1. PdAg [P-6m2]: r2SCAN meta-GGA cell volume per atom 16.0 Å³ per atom
2. monoclinic RbAgInCl6 (100) surface [C2], 3.5 Å slab: r2SCAN+D3(BJ)-ATM workfunction 6.38 eV
3. monoclinic MgSnP2O8 [C2/m]: DFT (PBEsol) photon energy at which the absorption coefficient reaches 10 μm⁻¹ 4.613 eV, optical reflectance for 589 nm light 8.502 %, index of refraction at 589 nm 1.823, k at 589 nm 0.000, index of refraction at 193 nm 1.875, k at 193 nm 0.216
4. trigonal Mg3IrZn8 [P3m1], substitutional Mn impurity at the Mg site (next to 4 Mg and 12 Zn), 1 out of 9: optB88-vdW (remark: doubtful: it includes the strain energy of another functional's geometry) ΔE_sub 0.50 eV
5. rutile VO2 [P42/mnm], (101) surface, 4.8 Å film: DFT (PBEsol) γ_surf 0.93 J/m²
6. SnHg3S4 [I-42m], (100) surface, 15.0 Å film: DFT (PBEsol) E_vac − E_CBM 4.35 eV
7. monoclinic Y3Co2Sn3 (010) surface [C2/m], 10.8 Å slab: HSE06 hybrid DFT calculated Eg 0.00 eV
8. hexagonal La3Au2Ag3 (10-10) surface [P-62m], 6.4 Å slab: optPBE-vdW (remark: doubtful: it includes the strain energy of another functional's geometry) γ_surf 1.10 J/m²
9. tetragonal Y3CBi (100) surface [P4/mbm], 10.3 Å slab: HSE06 hybrid DFT (remark: doubtful: it includes the strain energy of another functional's geometry) γ_surf 0.98 J/m²
10. trigonal HfSn3S4Se4 [P3m1]: r2SCAN+D3(BJ) a 3.727 Å, c 24.45 Å
11. Y3ScIn4 [P4/mmm]: DFT (PBEsol) frequency of the lowest Γ-point optical mode (negative values denote imaginary frequencies) 60.07 cm^-1
12. rhombohedral La2NiTiO6 [R-3], neutral Li in an interstitial position, 30-site supercell: DFT (PBEsol) (remark: not the ground state) M_tot per cell 5 μ_B, maximum spin magnetic moment on a single atom 1.443 μ_B